Simulation summary

Within optB88-vdW//rev-vdW-DF2, the reaction NH2* → NH* + H* on Si-terminated MnP-type RhSi(011) (axes b < a < c) (remark: the same calculation in rev-vdW-DF2 missed its lab check) is found to have a transition-state energy relative to the adsorbed reactant of 1.88 eV.

Within r2SCAN+rVV10, one Zn atom on free-standing monolayer 1H-WSe2 with two neighbouring empty Se columns (remark: this method missed its lab check) is found to have an E_sheet + E_free atom − E_sheet+atom at the most stable site of 1.38 eV, an energy at the top of the pass-through barrier, relative to the atom far from the sheet of -0.31 eV, a formation energy at the most stable site, referenced to bulk Zn of 0.31 eV, an energy change on moving one Zn atom from the bulk to the transition state for crossing the sheet of 1.37 eV, a lowest-energy-site energy with respect to an adatom on the pristine monolayer of -1.19 eV and an ETS for penetration vs. adatom on the pristine sheet of -0.13 eV.

oxygen vacancy (V_O) in amorphous indium gallium oxide with In:Ga = 2:1 (mean over samples) was studied in r2SCAN + transition-state theory (remark: a learned potential made the glass; not checked against measurements), where its trap-limited defect diffusivity at 100 °C as log10(D in cm²/s), EF at the CBM, trapping in charge state 0 equals -18.1, its trap-limited defect diffusivity at 200 °C as log10(D in cm²/s), EF at the CBM, trapping in charge state 0 equals -14.5, its trap-limited defect diffusivity at 300 °C as log10(D in cm²/s), EF at the CBM, trapping in charge state 0 equals -12.2 and its trap-limited defect diffusivity at 400 °C as log10(D in cm²/s), EF at the CBM, trapping in charge state 0 equals -10.6.

Within r²SCAN, P_{O} in InGaZnO4 (indium gallium zinc oxide) [#10] (ordered cations, at the O site with nearest neighbours 3 In + 1 Zn (d_avg = 2.12 Å), spin moment 1 μB in the +4 charge state and 0 μB in the +3 charge state) (remark: it has rearranged away from the named sites; one charge is never the lowest (negative U); an unsure charge correction) is found to have a mass-weighted displacement ΔQ between charge states +4 and +3 of 7.81 amu^½ Å and a maximum ionic displacement between the +4 and +3 charge states of 0.88 Å.

the gas-phase dissociative electron attachment e⁻ + TiMe4 → TiMe3 + CH3⁻ was studied in B2GP-PLYP-D3(BJ)//ωB97X-D3(BJ) (remark: not checked against measurements), where its 0 K thermochemical limit for the reaction equals 2.78 eV.

The initial uptake of (1-ethyl-1,4-cyclohexadiene)(ethylbenzene)ruthenium after the inhibitor trimethoxy(propyl)silane (100 Pa; a full layer wherever it stays) on bare TiN(100) versus amorphous SiO2 with 4.1 OH per nm² (precursor at 10 Pa) was studied in transition-state theory on optB88-vdW//r2SCAN+rVV10 (no better than guessing on published processes) (remark: r2SCAN+rVV10 missed its lab check on sticking probabilities; first steps on ideal surfaces, not a film's selectivity; one patch of a glass that a learned potential made; the reference surface relaxed to a lower form; the slab has a lower form; this approach missed its lab check on selectivity; uptake on SiO2 is rough; uptake on TiN(100) may be too low), where its log10 of the uptake rate ratio, TiN(100) versus SiO2, 150 °C equals -23.4, its log10 of the uptake rate ratio, TiN(100) versus SiO2, 250 °C equals 21.2 and its log10 of the uptake rate ratio, TiN(100) versus SiO2, 350 °C equals 17.9.

Within LAK on r2SCAN geometries, an O atom (bonded to 4 In; 3.06 Å from the defect) at an O vacancy (charge +2; the missing O was bonded to 3 In and 1 Zn; nearest metals In at 2.5 Å, In at 2.5 Å, In at 2.6 Å, Zn at 2.7 Å and In at 3.3 Å) in amorphous oxide with a metal composition of In:Ga:Zn = 10:1:1 (remark: such values missed their lab check; a learned potential made the glass) is found to have a ¹⁷O quadrupolar coupling constant C_Q of -2.15 MHz.

cyclo[C(CCH2)CHCHCHCH] adsorbed on Ru/Si-terminated CsCl-type RuSi(110) was studied in detailed balance with unit sticking on optB88-vdW//rev-vdW-DF2 (remark: the same calculation in rev-vdW-DF2 missed its lab check on binding energies), where its log10(kd/s⁻¹) for desorption at 200 °C equals -4.4, its log10(kd/s⁻¹) for desorption at 300 °C equals -0.1 and its log10(kd/s⁻¹) for desorption at 400 °C equals 2.9.